Calculated properties

DFT-r2SCAN run on Zr4Co7Ge6 (space group Im-3m, #229) finished: size of the Ge NMR quadrupolar coupling CQ = 26.9 MHz, maximum germanium nuclear quadrupole resonance (NQR) frequency = 4.48 MHz
DFT-r2SCAN run on MgNi4Sn6 (space group I-42m) finished: Ni 3d partial density of states at the Fermi level per eV per Ni atom = 0.44, Sn 5s partial density of states at the Fermi level per eV per Sn atom = 0.12, Sn 5p partial density of states at the Fermi level per eV per Sn atom = 0.29
DFT-r2SCAN run on Ca8AuIn2 (space group C2/m) finished: interband part of Im ε(ω) at a photon energy of 0.5 eV = 45, interband part of Im ε(ω) at a photon energy of 0.75 eV = 39, interband part of Im ε(ω) at a photon energy of 1 eV = 35, interband part of Im ε(ω) at a photon energy of 1.25 eV = 27, interband part of Im ε(ω) at a photon energy of 1.5 eV = 21, interband part of Im ε(ω) at a photon energy of 2 eV = 11
DFT-r2SCAN run on Cu4Au5Ga (space group P4/mmm, #123) finished: Cu 3d partial density of states at the Fermi level per eV per Cu atom = 0.11, Au 5d partial density of states at the Fermi level per eV per Au atom = 0.087, Ga 4s partial density of states at the Fermi level per eV per Ga atom = 0.24, Ga 4p partial density of states at the Fermi level per eV per Ga atom = 0.29
DFT-r2SCAN run on hcp Gd (space group P6_3/mmc, #194) finished: C_abs/V of a small sphere in water (400–700 nm) = 18 μm²/μm³, C_abs/V of a small sphere in water (700–1350 nm) = 5.1 μm²/μm³
DFT-r2SCAN run on Y2NiRh (space group Fm-3m, #225) (remark: metallic, and in good metals electrons carry most of the heat) finished: K/μ = 2.68, longitudinal wave velocity = 4.63 km s⁻¹, shear-wave speed cs = 2.31 km s⁻¹, average speed of sound = 2.59 km s⁻¹, Debye temperature (ΘD) = 286 K, minimum lattice thermal conductivity = 0.71 W/(m K)
r2SCAN+rVV10 run on Ca2SnSe3 (space group P-3m1, #164) finished: effective mass of conduction electrons within the a–b plane = 0.23 m0, me* along c = 0.83 m0
DFT-r2SCAN run on CaGa2Al (space group Cmcm, #63) finished: closest Ga–Ga contact distance = 2.64 Å, shortest Ga–Al distance = 2.72 Å, shortest Ca–Ga distance = 3.01 Å
DFT-r2SCAN run on Zr4SiN2 (space group Cmcm, #63) (remark: metallic, and in good metals electrons carry most of the heat) finished: electron thermal conductivity ke at 300 K (WF law) = 11 W/(m K), K/μ = 1.82, longitudinal wave velocity = 7.01 km s⁻¹, shear-wave speed cs = 3.94 km s⁻¹, average speed of sound = 4.39 km s⁻¹, Debye temperature (ΘD) = 526 K, minimum lattice thermal conductivity = 1.3 W/(m K)
DFT-r2SCAN run on MgIrAl5 (space group P4/mmm, #123) finished: Ir 5d partial density of states at the Fermi level per eV per Ir atom = 0.32, Al 3p partial density of states at the Fermi level per eV per Al atom = 0.20
DFT-r2SCAN run on Mg2Ag9Sn (space group P4/mmm, #123) finished: closest Ag–Ag contact distance = 2.89 Å, shortest Mg–Ag distance = 2.90 Å, shortest Ag–Sn distance = 2.96 Å
r2SCAN+rVV10 shifted to the HSE06 gap run on C13H14O3S (space group P-1, #2) finished: refractive index at 589 nm in a direction 47° from the a axis = 1.60, refractive index at 589 nm at 44° to the c axis = 1.82, refractive index at 589 nm in a direction 43° from the a axis = 1.95
DFT-r2SCAN run on LaCu9Sn4 (space group I4/mcm, #140) finished: electron occupation of the 5d subshell per lanthanum atom = 2.3, occupied La 5d band centre relative to EF = -2.59 eV, electron occupation of the 4f subshell per lanthanum atom = 0.2, occupied La 4f band centre relative to EF = -1.87 eV, electron occupation of the 3d subshell per copper atom = 9.8, occupied Cu 3d band centre relative to EF = -3.49 eV
DFT-r2SCAN run on Ti5Ge3O (space group P6_3/mcm, #193) (remark: metallic, and in good metals electrons carry most of the heat) finished: K/μ = 1.53, longitudinal wave velocity = 7.01 km s⁻¹, shear-wave speed cs = 4.15 km s⁻¹, average speed of sound = 4.59 km s⁻¹, Debye temperature (ΘD) = 566 K, minimum lattice thermal conductivity = 1.5 W/(m K)
r2SCAN+rVV10 run on RbTlHfS3 (space group P2_1/m, #11) finished: volume per atom = 25.9 Å^3/atom
DFT-r2SCAN run on Ti2Ta3Nb (space group P2_1/m, #11) finished: Fermi-level density of states g(EF) in the presence of SOC = 1.39 per eV per atom, SOC-corrected cohesive energy = 6.31 eV atom⁻¹